Calculated properties

Q: What does r2SCAN+rVV10 give for amorphous Si56Ge36Ca8 oxide (remark: a learned potential made the glass)?
A: The Cahill minimum lattice thermal conductivity at 300 K is 0.88 W/mK, the high-temperature k<sub>min</sub> from the Cahill model is 0.97 W/mK, the longitudinal acoustic velocity is 4.78 km s⁻¹ and the shear wave speed is 2.87 km s⁻¹.